First-principles data

At the HSE06 level, orthorhombic MoPAs (space group Cmc2_1) shows an E_f of -0.49 eV atom⁻¹.
According to PBEsol, orthorhombic Zr3VCN (space group Imm2) has an E_f of -0.88 eV atom⁻¹.
At the MS-PBEl level, hexagonal TiAuAl (space group P-62m) shows an E_f of -0.57 eV atom⁻¹.
According to PBEsol+D3, Ga2AlAs3 (space group C222) (remark: doubtful: it includes the strain energy of another functional's geometry) has an E_f of -0.37 eV atom⁻¹.
At the LDA level, tetragonal CaSnTe2 (space group P4/mmm) shows an E_f of -0.98 eV atom⁻¹.
According to LDA, monoclinic ZrPt3S3Se5 (space group Pm) (remark: doubtful: it includes the strain energy of another functional's geometry) has an E_f of -0.65 eV atom⁻¹.
At the N12 level, rhombohedral Sn3Te4 (space group R-3m) (remark: doubtful: it includes the strain energy of another functional's geometry) shows an E_f of -0.21 eV atom⁻¹.
At the vdW-DF2 level, tetragonal Mg2Ti3Ag (space group P4/mmm) (remark: doubtful: it includes the strain energy of another functional's geometry) shows an E_f of 0.23 eV atom⁻¹.
According to PBEsol, rhombohedral LaHfP2 (space group R-3m) has an E_f of -1.46 eV atom⁻¹.
At the OFR2 level, Zr5Zn (space group P-62m) shows an E_f of -0.02 eV atom⁻¹.
According to PET-OMAD-S (machine-learned potential), Lu2SbTe (space group P4/mmm) has an E_f of -0.99 eV atom⁻¹.
According to vdW-DF, trigonal TiPt2S3Se3 (space group P3m1) has an E_f of -0.73 eV atom⁻¹.
According to r²SCAN, tetragonal Y2LaGaN (space group P4/mmm) has an E_f of -1.04 eV atom⁻¹.
According to r2SCAN+rVV10, hexagonal Ba5PbSr2Ta4O18 (space group P-6) has an E_f of -3.17 eV atom⁻¹.
At the r2SCAN+D3(BJ)-ATM level, hexagonal Ba2Zn2Sb2O (space group P6_3/mmc) shows an E_f of -1.34 eV atom⁻¹.
According to r²SCAN, triclinic Zr4As3PTe2Se2 (space group P1) has an E_f of -1.12 eV atom⁻¹.
At the r2SCAN+SOC level, Ti3Mo3IrCu (space group R3) shows an E_f of -0.28 eV atom⁻¹.
According to r²SCAN, rhombohedral MgCdPt2O6 (space group R3) has an E_f of -1.18 eV atom⁻¹.
According to HSE06, monoclinic HgSn2ZnTe4 (space group C2/m) has an E_f of -0.21 eV atom⁻¹.
At the PBEsol level, tetragonal Bi2Se2Te (space group I4/mmm) shows an E_f of -0.06 eV atom⁻¹. In the lab, Bi2Se2Te (R-3m) shows a formation enthalpy of -128 kJ/mol.
According to MS-B86bl, monoclinic Sn3TaSe6Te2 (space group P2/m) (remark: doubtful: it includes the strain energy of another functional's geometry) has an E_f of -0.30 eV atom⁻¹.
At the LDA level, rhombohedral KIrSe2 (space group R3m) (remark: doubtful: it includes the strain energy of another functional's geometry) shows an E_f of -0.64 eV atom⁻¹.
At the r2SCAN+rVV10 level, ScCo2Pb (space group Fm-3m) shows an E_f of -0.10 eV atom⁻¹.
At the PET-OMat-S (machine-learned potential) level, tetragonal Hf2Mo (space group I4/mmm) shows an E_f of 0.00 eV atom⁻¹.
According to PBEsol, monoclinic BAl4Sb5 (space group Cm) has an E_f of 0.06 eV atom⁻¹.
According to PBEsol, WRh3Al4 (space group Pmmm) has an E_f of -0.74 eV atom⁻¹.
According to PET-OMat-S (machine-learned potential), TaZr2C3 (space group P4/nmm) has an E_f of -0.83 eV atom⁻¹.
At the PBEsol level, SrAuSn (space group P63/mmc) (remark: doubtful: it relaxed to a cell whose proportions differ from the given one's by over 8%) shows an E_f of -0.71 eV atom⁻¹.
At the RPA@r2SCAN level, rhombohedral YCuSe2 (space group R-3m) shows an E_f of -1.34 eV atom⁻¹.
According to LDA, monoclinic Mg2Nb2Se7 (space group C2/m) has an E_f of -0.64 eV atom⁻¹.
According to r2SCAN+SOC, Cu2Sn (space group P-3m1) has an E_f of 0.22 eV atom⁻¹.
At the PBEsol level, tetragonal TiMoN (space group P4/nmm) shows an E_f of -1.19 eV atom⁻¹.